Calculated properties

ordered CaI1.25Br0.75 (Cm)
functional: revPBE
remark: doubtful: it includes the strain energy of another functional's geometry
energy of mixing from CaBr2 and CaI2 in the Pnnm structure: 6.929 meV/atom